Simulation summary

With r2SCAN+rVV10+SOC, we obtain for a neutral Sn vacancy (V_Sn) (site 2 of 2) in Zr2TiSn2Se10 in P3m1, no. 156 (pure-element reservoirs, 45-atom supercell) (remark: doubtful: it includes the strain energy of another functional's geometry) a defect formation energy of 2.95 eV.

Calculations on a neutral Pt-on-Fe antisite defect (Pt_Fe) in Cr2FePt9 in P4/mmm, no. 123 (pure-element reservoirs, 48-atom supercell) with SevenNet-l3i5 (machine-learned potential) yield a defect formation energy of 0.56 eV.

Calculations on a neutral Ge vacancy (V_Ge) (next to 3 Si and 1 Sn) in Sn4Si3Ge5 in P3m1, no. 156 (pure-element reservoirs, 36-atom supercell) with PBEsol yield a defect formation energy of 1.51 eV.

With MACE-MPA-0 (machine-learned potential), we obtain for a neutral H interstitial in Ba4Bi2O in P21/m (28-atom cell, from the pure elements) a defect formation energy of -0.18 eV.

Calculations on neutral O at an interstitial site (O_i) in SnGe2Te3 in P3m1, no. 156 (pure-element reservoirs, 24-atom supercell) with PBEsol (remark: doubtful: it includes the strain energy of another functional's geometry) yield a defect formation energy of -0.69 eV.

With r2SCAN, we obtain for a neutral Zr-on-Mo antisite defect (Zr_Mo) (6-fold site) in ZrMoN2 in P31m, no. 157 (pure-element reservoirs, 36-atom supercell) a defect formation energy of -2.62 eV.

Calculations on a neutral Te vacancy (V_Te) (site 6 of 6) in Mg3Cd2HgTe6 in Cm, no. 8 (pure-element reservoirs, 36-atom supercell) with HSE06 yield a defect formation energy of 3.50 eV.

Calculations on a neutral Pt-on-Zr antisite defect (Pt_Zr) in MgZr2Pt2 in P4/mbm, no. 127 (pure-element reservoirs, 30-atom supercell) with HSE06 (remark: doubtful: it includes the strain energy of another functional's geometry) yield a defect formation energy of 1.15 eV.

Calculations on a neutral As interstitial (As_i) in In2AlPAs2 in P1, no. 1 (pure-element reservoirs, 24-atom supercell) with r2SCAN (remark: doubtful: it includes the strain energy of another functional's geometry) yield a defect formation energy of 3.48 eV.

With HSE06, we obtain for a neutral Ti vacancy (V_Ti) (site 1 of 3) in Ti7Co3 in P63mc, no. 186 (Ti-rich case, periodic cell with 40 atoms) (remark: doubtful: it includes the strain energy of another functional's geometry) a defect formation energy of 2.16 eV.

With PET-MAD-S 1.6 (machine-learned potential), we obtain for a neutral O vacancy (V_O) in mercury(II) oxide in C2/c, no. 15 (Hg-rich case, periodic cell with 36 atoms) (remark: doubtful: it includes the strain energy of another functional's geometry) a defect formation energy of 0.45 eV.

With PBEsol, we obtain for a neutral Zn vacancy (V_Zn) (site 1 of 2) in Ag12Zn3Al in P4/mmm, no. 123 (pure-element reservoirs, 32-atom supercell) a defect formation energy of 0.92 eV.

Calculations on a neutral F vacancy (V_F) in Cs2NaTiF6 in Fm-3m, no. 225 (pure-element reservoirs, 30-atom supercell) with PBEsol yield a defect formation energy of 6.04 eV.

With LDA, we obtain for neutral Li at an interstitial site (Li_i) in cubic perovskite thallium manganese chloride in Pm-3m, no. 221 (pure-element reservoirs, 30-atom supercell) (remark: doubtful: it includes the strain energy of another functional's geometry) a defect formation energy of -0.31 eV.

With r2SCAN+D3(BJ), we obtain for neutral F at an interstitial site (F_i) in ordered Zr0.75Ti0.25Te2 in C2/m, no. 12 (pure-element reservoirs, 24-atom supercell) a defect formation energy of -2.08 eV.

Calculations on a neutral Ge vacancy (V_Ge) (site 4 of 8) in Ge2Si in Cm, no. 8 (Ge-rich case, periodic cell with 72 atoms) with PBEsol (remark: doubtful) yield a defect formation energy of 2.29 eV.